With r²SCAN+rVV10, we obtain for wurtzite GaN with Dy on 4.17% of the cation sites (stress-free, one quasi-random Ga46Dy2N48 cell) (remark: not checked against measurements) a squared thickness-mode coupling factor k_t² of 2.1 %.
With DFT-PBEsol, we obtain for wurtzite-type GaN with magnesium substituted on 8.33% and zirconium on 8.33% of the cation sites ((0001) film, in-plane biaxial strain +2%, a single quasi-random Ga₄₀Mg₄Zr₄N₄₈ configuration) (remark: not checked against measurements) a squared thickness-mode coupling factor k_t² of 7.0 %.
With hybrid DFT (HSE06), we obtain for wurtzite AlN with B on 25% of the cation sites (stress-free, one quasi-random Al36B12N48 cell) (remark: the same calculation in r2SCAN+rVV10 missed its lab check) a squared thickness-mode coupling factor k_t² of 3.3 %.
With DFT (LDA), we obtain for wurtzite-type GaN with magnesium substituted on 12.5% and silicon on 12.5% of the cation sites (zero pressure, one Ga₃₆Mg₆Si₆N₄₈ SQS) (remark: not checked against measurements) a squared thickness-mode coupling factor k_t² of 2.4 %.
With hybrid DFT (HSE06), we obtain for Sc-doped wurtzite GaN with Sc on 66.7% of cation sites (zero pressure, one Sc₃₂Ga₁₆N₄₈ SQS) (remark: not checked against measurements) a squared thickness-mode coupling factor k_t² of 35.5 %.
Calculations on La-doped wurtzite Al₀.₆₇Sc₀.₃₃N with La on 16.7% of cation sites ((0001) film, in-plane biaxial strain -1%, a single quasi-random Al₂₄Sc₁₆La₈N₄₈ configuration) with DFT (LDA) (remark: the same calculation in r2SCAN+rVV10 missed its lab check) yield a squared thickness-mode coupling factor k_t² of 13.4 %.
Calculations on wurtzite-type ZnO with sodium substituted on 8.33% and gallium on 8.33% of the cation sites (zero pressure, one Zn₄₀Na₄Ga₄O₄₈ SQS) with DFT-PBEsol (remark: not checked against measurements; the gap is narrow, which makes responses unsure) yield a squared thickness-mode coupling factor k_t² of 8.3 %.
With DFT (LDA), we obtain for wurtzite-type GaN with calcium substituted on 8.33% and titanium on 8.33% of the cation sites ((0001) film, in-plane biaxial strain -2%, a single quasi-random Ga₄₀Ca₄Ti₄N₄₈ configuration) (remark: not checked against measurements) a squared thickness-mode coupling factor k_t² of 1.9 %.
With DFT-PBEsol, we obtain for wurtzite GaN with Y on 8.33% of the cation sites ((0001) film at -1% biaxial strain, one quasi-random Ga44Y4N48 cell) (remark: not checked against measurements) a squared thickness-mode coupling factor k_t² of 2.4 %.
With hybrid DFT (HSE06), we obtain for wurtzite-type AlN with calcium substituted on 16.7% and tin on 16.7% of the cation sites (zero pressure, one Al₃₂Ca₈Sn₈N₄₈ SQS) (remark: the same calculation in r2SCAN+rVV10 missed its lab check) a squared thickness-mode coupling factor k_t² of 6.6 %.
Calculations on wurtzite GaN with Gd on 33.3% of the cation sites ((0001) film at +1% biaxial strain, one quasi-random Ga32Gd16N48 cell) with DFT (r2SCAN) (remark: not checked against measurements) yield a squared thickness-mode coupling factor k_t² of 8.9 %.
Calculations on wurtzite ZnO with Ti on 4.17% of the cation sites and compensating vacancies on 4.17% of the cation sites (stress-free, one quasi-random Zn44Ti2O48 cell) with DFT-PBEsol (remark: not checked against measurements) yield a squared thickness-mode coupling factor k_t² of 8.0 %.
Calculations on wurtzite-type GaN with calcium substituted on 25% and titanium on 25% of the cation sites (zero pressure, one Ga₂₄Ca₁₂Ti₁₂N₄₈ SQS) with r²SCAN+rVV10 (remark: not checked against measurements) yield a squared thickness-mode coupling factor k_t² of 8.7 %.
Calculations on In-doped wurtzite AlN with In on 8.33% of cation sites ((0001) film, in-plane biaxial strain +1%, a single quasi-random Al₄₄In₄N₄₈ configuration) with r²SCAN+rVV10 (remark: this method missed its lab check) yield a squared thickness-mode coupling factor k_t² of 8.2 %.
With hybrid DFT (HSE06), we obtain for wurtzite-type AlN with boron substituted on 16.7% and yttrium on 16.7% of the cation sites (zero pressure, one Al₃₂B₈Y₈N₄₈ SQS) (remark: the same calculation in r2SCAN+rVV10 missed its lab check) a squared thickness-mode coupling factor k_t² of 9.7 %.
With DFT (r2SCAN), we obtain for In-doped wurtzite GaN with In on 16.7% of cation sites ((0001) film, in-plane biaxial strain -2%, a single quasi-random Ga₄₀In₈N₄₈ configuration) (remark: not checked against measurements) a squared thickness-mode coupling factor k_t² of 0.9 %.
With DFT (LDA), we obtain for wurtzite-type Al₀.₆₇Sc₀.₃₃N with calcium substituted on 4.17% and titanium on 4.17% of the cation sites (zero pressure, one Al₂₈Sc₁₆Ti₂Ca₂N₄₈ SQS) (remark: the same calculation in r2SCAN+rVV10 missed its lab check) a squared thickness-mode coupling factor k_t² of 28.9 %.
Calculations on Sc-doped wurtzite AlN with Sc on 27.1% of cation sites ((0001) film, in-plane biaxial strain +1%, a single quasi-random Al₃₅Sc₁₃N₄₈ configuration) with r²SCAN+rVV10 (remark: this method missed its lab check) yield a squared thickness-mode coupling factor k_t² of 21.4 %.
Calculations on wurtzite AlN with O on 6.25% of the anion sites and compensating vacancies on 2.08% of the cation sites ((0001) film at +3% biaxial strain, Al47N45O3 cell) with DFT-PBEsol (remark: the same calculation in r2SCAN+rVV10 missed its lab check) yield a squared thickness-mode coupling factor k_t² of 17.4 %.
With DFT (LDA), we obtain for La-doped wurtzite Al₀.₆₇Sc₀.₃₃N with La on 2.08% of cation sites (zero pressure, one Al₃₁Sc₁₆LaN₄₈ SQS) (remark: the same calculation in r2SCAN+rVV10 missed its lab check) a squared thickness-mode coupling factor k_t² of 24.2 %.
Calculations on Mg-doped wurtzite ZnO with Mg on 66.7% of cation sites ((0001) film, in-plane biaxial strain -3%, a single quasi-random Mg₃₂Zn₁₆O₄₈ configuration) with DFT (LDA) (remark: not checked against measurements) yield a squared thickness-mode coupling factor k_t² of 8.6 %.
With r²SCAN+rVV10, we obtain for wurtzite AlN with Mg on 8.33% of the cation sites and Hf on 8.33% of the cation sites (stress-free, one quasi-random Al40Mg4Hf4N48 cell) (remark: this method missed its lab check) a squared thickness-mode coupling factor k_t² of 11.1 %.
With DFT-PBEsol, we obtain for wurtzite-type GaN with calcium substituted on 16.7% and hafnium on 16.7% of the cation sites ((0001) film, in-plane biaxial strain -2%, a single quasi-random Ga₃₂Ca₈Hf₈N₄₈ configuration) (remark: not checked against measurements) a squared thickness-mode coupling factor k_t² of 2.3 %.
Calculations on wurtzite GaN with B on 8.33% of the cation sites ((0001) film at -1% biaxial strain, one quasi-random Ga44B4N48 cell) with DFT-PBEsol (remark: not checked against measurements) yield a squared thickness-mode coupling factor k_t² of 0.5 %.
With DFT-PBEsol, we obtain for wurtzite Al0.67Sc0.33N with C on 4.17% of the anion sites and O on 4.17% of the anion sites (stress-free, one quasi-random Al32Sc16C2N44O2 cell) (remark: the same calculation in r2SCAN+rVV10 missed its lab check) a squared thickness-mode coupling factor k_t² of 23.8 %.
Calculations on Gd-doped wurtzite Al₀.₇₅Sc₀.₂₅N with Gd on 12.5% of cation sites (zero pressure, one Al₃₀Sc₁₂Gd₆N₄₈ SQS) with DFT (LDA) (remark: the same calculation in r2SCAN+rVV10 missed its lab check) yield a squared thickness-mode coupling factor k_t² of 22.5 %.
Calculations on Be-doped wurtzite ZnO with Be on 25% of cation sites ((0001) film, in-plane biaxial strain +1%, a single quasi-random Zn₃₆Be₁₂O₄₈ configuration) with DFT (LDA) (remark: not checked against measurements) yield a squared thickness-mode coupling factor k_t² of 7.4 %.
With DFT-PBEsol, we obtain for wurtzite-type AlN with magnesium substituted on 8.33% and hafnium on 8.33% of the cation sites ((0001) film, in-plane biaxial strain 0%, a single quasi-random Al₄₀Mg₄Hf₄N₄₈ configuration) (remark: the same calculation in r2SCAN+rVV10 missed its lab check) a squared thickness-mode coupling factor k_t² of 12.3 %.
With DFT-PBEsol, we obtain for Mg-doped wurtzite ZnO with Mg on 33.3% of cation sites ((0001) film, in-plane biaxial strain +2%, a single quasi-random Zn₃₂Mg₁₆O₄₈ configuration) (remark: not checked against measurements) a squared thickness-mode coupling factor k_t² of 20.4 %.
With DFT (LDA), we obtain for ZnO (wurtzite, P6_3mc) (variable-cell relaxation to zero stress) (remark: not checked against measurements) a squared thickness-mode coupling factor k_t² of 7.5 %.
With r²SCAN+rVV10, we obtain for B-doped wurtzite Al₀.₆₇Sc₀.₃₃N with B on 8.33% of cation sites ((0001) film, in-plane biaxial strain -2%, a single quasi-random Al₂₈Sc₁₆B₄N₄₈ configuration) (remark: this method missed its lab check) a squared thickness-mode coupling factor k_t² of 7.7 %.
With DFT (LDA), we obtain for wurtzite GaN with Zn on 25% of the cation sites and Nb on 12.5% of the cation sites (stress-free, one quasi-random Ga30Zn12Nb6N48 cell) (remark: not checked against measurements) a squared thickness-mode coupling factor k_t² of 3.5 %.